Simulation summary

The complex formed by a Mg dopant on an Al site and a N vacancy in wurtzite AlN [P63mc] (charge +1, spin 1/2, about Cs symmetry, nucleus: Al with 3 N at 1.82 to 1.83 Å, 3.6 Å from the atom with the most spin) was studied in HSE06, where its ²⁷Al quadrupolar coupling constant equals 28.4 MHz, its η equals 0.03, its spin density integrated over the atom's Voronoi cell equals 0.098 electrons, its s-orbital spin population in the atom's PAW sphere equals -0.001 electrons, its local p-channel spin population (PAW-sphere projection) equals 0.007 electrons and its d-orbital spin population in the atom's PAW sphere equals 0.005 electrons.
The complex formed by a Ca dopant on an Al site and a Ge dopant on an Al site in alpha-Al2O3 [R-3c] (charge +1, spin 1/2, about C1 symmetry, nucleus: Al with 6 O at 1.80 to 2.01 Å, 1.99 Å from the atom with the most spin) was studied in DD-PBE0 on HSE06 geometries (remark: the sign means little, as η is near 1), where its ²⁷Al quadrupolar coupling constant equals -4.02 MHz.